According to DFT-r2SCAN, an O atom (bonded to 3 In and 1 Zn at 2.07 to 2.23 Å) in amorphous In-Zn oxide (In:Zn = 1:1) (defect-free, quenched sample 4) (remark: such values missed their lab check; a learned potential made the glass) has a ¹⁷O quadrupole coupling constant (C_Q) of 3.27 MHz and an electric-field-gradient (EFG) asymmetry η of 0.44.
At the LC-ωPBE-D3(BJ)/SMD//B3LYP-D4 level, Si–F cleavage through HF-assisted water attack on Si(OH)F2-F in aqueous solution (associative pathway, 3 additional explicit waters, etchant concentration 1 mol/L) (remark: this method missed its lab check) shows a G(reactant complex) − G(separated reactants) at 25 °C of 29.6 kJ mol⁻¹, a ΔG(INT1, adduct) at 25 °C relative to separated reactants of 12.4 kJ mol⁻¹, a relative free energy at 25 °C of the adduct formed as the second intermediate, with the sum of the isolated reactants set to zero of 11.4 kJ mol⁻¹, a Gibbs free energy at 25 °C of the 3rd activated complex (Si-F bond scission plus 3 hydrogen transfers) minus that of the isolated reactants of 41.5 kJ mol⁻¹ and a relative Gibbs energy of the post-reaction complex (25 °C, separated reactants as zero) of 19.4 kJ mol⁻¹.
At the PBEsol ΔSCF on r2SCAN+rVV10 geometries level, a surface Ru atom (bonded to 6 Al and 4 Ru, and to Si of the adsorbate; level with the adsorbate-free surface's top heavy atom) beside reacted SiI4 (split into ISi (on Ru) and 3 × I (on Ru)) on bare RuAl(110) (coverage 1.00 per nm²) (remark: its lab check passed, but had no case like this; other products may be lower) shows an EB(Ru 3d5/2) − EB(substrate Ru 3d5/2) of 0.13 eV.
According to r2SCAN+rVV10, one ruthenium atom on an unsupported 1T-phase TiS2 monolayer with one sulfur vacancy on the upper side (relaxed adsorption geometry, approach from above) has an electrons lost by Ru according to Bader charge analysis of 0.07 e, a Hirshfeld magnetic moment of Ru of 0.50 μB, a spin moment of the whole cell (N↑ − N↓) of 2 μB, a nearest-neighbor Ru–Ti distance of 2.20 Å and a nearest-neighbor Ru–S distance of 2.27 Å.
According to PBEsol on r2SCAN geometries, one impact of a neutral 5 eV H atom on bare Cu(111) (incident along the normal, aimed at a point 0.1 Å from the highest Cu atom, on a line that passes 0.10 Å from Cu at the top and 1.36 Å from Cu 2.1 Å below the top, slab at 0 K, at the moment of the greatest force on the projectile) (remark: not checked against measurements; one trajectory, not a mean; leaves out the loss to the electrons, which may be larger) has a potential energy referenced to the undisturbed surface and a distant projectile of 4.66 eV.
At the HSE06 on r2SCAN geometries level, an In atom (neighbours O at 2.01, 2.05, 2.09 and 2.10 Å; nearest metal In at 3.22 Å; 2.15 Å from the defect) at an O vacancy (charge +2; the missing O was bonded to 2 In and 1 Ga; nearest metals In at 2.1 Å, In at 2.3 Å, Ga at 2.7 Å, Ga at 3.3 Å and Ga at 3.9 Å) in low-density amorphous InGaZnO4 (4.75 g/cm³) (remark: such values missed their lab check, which had only other elements; a learned potential made the glass) shows a QCC C_Q for In-115 of 252 MHz and an electric-field-gradient (EFG) asymmetry η of 0.72.
At the r2SCAN+rVV10 level, a neutral Sn atom on Si's site in H/Si(001)-(2×1) surface subjected to −1.5% in-plane biaxial strain (slab area 2.29 nm² per cell) shows a Hirshfeld charge of the Sn atom (in the sixth atomic layer) of 0.08 e and a Hirshfeld charge of the Sn atom (in the ninth atomic layer) of 0.08 e.
According to HSE06-D3//r2SCAN+rVV10, TMA on Ge(110) whose top Ge atoms each carry one H (non-dissociative adsorption, θ = 0.74 nm⁻²) (remark: not checked against measurements) has an adsorption energy referenced to half a gas-phase Al2Me6 dimer of -0.07 eV.
At the RPBE-D3//r2SCAN+rVV10 level, HBr adsorbed on NH2/NH3-terminated GaN(0001), 3 NH2 and 1 NH3 per 4 top Ga atoms (coverage 0.95 per nm², reacted: split into Br (unbound) and H (on N), 1 Br-H bond opened) (remark: not checked against measurements; the slab has an unscreened polarization field) shows a reactive adsorption energy from the gas (negative if exothermic) of -1.25 eV.
At the ωB97X-D3(BJ) level, gaseous Mo(EtCp) (name: (ethylcyclopentadienyl)molybdenum) shows a ZPE correction of 3.804 eV.
At the rev-vdW-DF2//r2SCAN+rVV10 level, the reaction [C5H7O2]* + HfCpCl3 → Cl* + [C5H7O2]Hf(C5H5)Cl2 (HfCpCl3 = trichloro(cyclopentadienyl)hafnium) at a full inhibitor layer of acetylacetone (enol) (bound by Hacac + NH2* → C5H7O2* + NH3; 3.4 per nm²), less one molecule per cell, on non-crystalline Si3N4 with 4.3 surface NH2 and 4.3 surface NH per square nanometer (simulation cell cross-section 1.16 nm²) (remark: not checked against measurements; its edge-sharing tetrahedra may be unusually reactive; one patch of a glass that a learned potential made; the slab has a lower form) shows a ΔETS (vs. separated reactants) of 1.39 eV, an activation energy Ea referenced to the adsorbed state of 2.31 eV, a reaction energy before product desorption, relative to the separated reactants of -1.02 eV and a reaction energy between isolated reactants and isolated products of -0.20 eV.
At the rev-vdW-DF2 level, Ge_Mo in Mo(111) (site depth 0.7 Å) shows a height of Ge relative to the top atomic plane of the clean surface of -0.55 Å, a Δr(Ge) relative to the lattice site of 0.18 Å, a closest germanium–molybdenum contact distance of 2.68 Å, an atoms-in-molecules (AIM) charge of germanium of -0.55 e and a maximal displacement magnitude among host atoms of 0.07 Å.
At the DFT-r2SCAN level, an In atom (bonded to 5 O; 2.56 Å from the defect) at interstitial H (charge -1; as a hydroxyl; nearest metals Ga at 2.3 Å, In at 2.4 Å, In at 2.6 Å, Zn at 2.7 Å and In at 2.7 Å) in a-In–Ga–Zn–O with cation ratio In:Ga:Zn = 4:1:1 (remark: such values missed their lab check, which had only other elements; a learned potential made the glass; metals trap two of the electrons, and in HSE06 such forms are almost never as stable as charge +1) shows a QCC C_Q for In-115 of -311 MHz and an electric-field-gradient (EFG) asymmetry η of 0.60.
At the PBEsol + Landauer transport level, Cu substituting for Ni at the Σ3 (111)[1-10] symmetric tilt grain boundary in CsCl-type NiAl (7.04 solutes per nm² of boundary) (remark: the same calculation in r2SCAN missed its lab check on pure metals' clean boundaries; may not be converged) shows an excess specific resistance relative to the clean boundary of 0.091 fΩ m², an areal resistance of 0.771 fΩ m², an electron reflection coefficient R (mean) of 45.5 % and a Landauer conductance per unit area of 0.5904 ×10¹⁵ S/m².
According to HSE06 on r2SCAN geometries, In2O3 in the Ia-3 structure with 3.12% substitution of In by Tl (9.5×10²⁰ cm⁻³) (neutral dopant in a periodic supercell, site coordinated by 6 O, undoped r2SCAN lattice parameters, site symmetry 2, without SOC) (remark: not checked against measurements; another form is close in energy, and other methods may prefer it) has an energy shift upon doping of the lowest component of the split valence band maximum of -0.004 eV, a SW of the lowest VBM sublevel of 73 %, an Ev(doped) − Ev(undoped) for the second-lowest sublevel of the split edge of 0.072 eV and a spectral weight (SW) of the second lowest of the levels split from the top of the valence band of 22 %.
At the PBEsol on HSE06 geometries level, B on Si's site next to Sn on Si's site in alpha-quartz SiO2 (space group P3221) (charge 0, spin 1/2, about C1 symmetry, nucleus: O with 1 B at 1.50 Å and 1 Sn at 1.97 Å, with the most spin) shows a ¹⁷O Fermi contact term of -30.3 MHz, an axial component of the ¹⁷O hyperfine tensor, (A∥ − A_iso)/2 of -73.2 MHz and a spin density integrated over the atom's Voronoi cell of 0.478 electrons.